Simulation summary

Q: What does HSE06 give for intermetallic LuPtGa in Pnma (DFT-r2SCAN optimised structure, b0 < a0 < c0)?
A: The ballistic conductance per area (across the (001) plane) is 0.379 ×10¹⁵ S/m², the ballistic conductance per area (across the (100) plane) is 0.581 ×10¹⁵ S/m², the ballistic conductance per area (across the (010) plane) is 0.511 ×10¹⁵ S/m², the ballistic conductance per area (across the (110) plane) is 0.561 ×10¹⁵ S/m², the ballistic conductance per area (across the (101) plane) is 0.535 ×10¹⁵ S/m² and the ballistic conductance per area (across the (011) plane) is 0.487 ×10¹⁵ S/m².

Task: estimate the r2SCAN ΔSCF on r2SCAN+rVV10 geometries result for an S atom (in C6H5S; bonded to C, and to 3 Mo of the surface) of reacted PhSH (split into C6H5S (on Mo) and H (on Mo)) on bare Mo(110) slab (coverage = 0.89/nm2) (remark: its lab check passed, but had no case like this; other products may be lower).
Answer: core-level S 2p3/2 binding energy (from the Fermi level, calibrated to one measured line) 162.82 eV